Task: estimate the r²SCAN result for an O atom (neighbours Ga at 1.81 Å (which has 4 O), Ga at 1.89 Å (4 O), In at 2.19 Å (6 O); 2.63 Å from the defect) at an O vacancy (charge +1; the missing O was bonded to 2 Ga and 1 Zn; nearest metals Ga at 1.8 Å, Ga at 1.8 Å, Zn at 2.2 Å, Ga at 3.2 Å and In at 3.4 Å) in low-density amorphous InGaZnO4 (5.24 g/cm³) (remark: not checked against measurements; a learned potential made the glass; this form is never the stable one in HSE06).
Answer: Fermi contact coupling A_iso of ¹⁷O -49.4 MHz, principal value of A(¹⁷O) with the smallest magnitude -39.4 MHz, intermediate-magnitude principal component of the oxygen-17 hyperfine interaction -39.5 MHz and principal value of A(¹⁷O) with the largest magnitude -69.5 MHz